According to DFT-PBEsol, CuNa₂SbS₄ (Amm2) (+3% (001) biaxial strain) (remark: doubtful) has a DOS near EF (about ±0.2 eV) of 0.707 states/eV per atom and a strain energy per atom of 4.215 meV atom⁻¹.
According to DFT-r2SCAN, Pt2Ni3Al5 (C2/m) (+3% biaxial strain in the (001) plane) has a DOS near EF (about ±0.2 eV) of 0.378 states/eV per atom, a strain energy per atom of 22.38 meV atom⁻¹ and a mean biaxial stress (tension positive) of 8.850 GPa.
According to DFT-HSE06, Cr4CoNiB4 (Pmmm) (+2% biaxial strain in the (100) plane) has a DOS near EF (about ±0.2 eV) of 0.343 states/eV per atom.
At the DFT-HSE06 level, Mg₃Sc₂Ge (Pm) shows a DOS near EF (about ±0.2 eV) of 0.667 states/eV per atom.
According to DFT-PBEsol, ZrIrGa5 (P4/mmm) (-2% biaxial strain in the (001) plane) has a DOS near EF (about ±0.2 eV) of 0.348 states/eV per atom and a mean biaxial stress (tension positive) of -4.099 GPa.
At the GFN1-xTB (tight binding) level, W₂NbS₃Se₃ (P3m1) (remark: doubtful: it relaxed to a cell whose proportions differ from the given one's by over 8%) shows a DOS near EF (about ±0.2 eV) of 0.498 states/eV per atom.
At the DFT (LDA) level, ZnPd2Ag (Fm-3m) (on the lattice of MgPd2Ag) shows a DOS near EF (about ±0.2 eV) of 0.202 states/eV per atom and an average Fermi velocity of 9.013 10⁵ m/s.
According to DFT-r2SCAN, CrB-type niobium monoboride (+2% (010) biaxial strain) has a DOS near EF (about ±0.2 eV) of 0.226 states/eV per atom, an average Fermi velocity of 5.805 10⁵ m/s, a strain energy per atom of 17.09 meV atom⁻¹ and a mean biaxial stress (tension positive) of 11.74 GPa.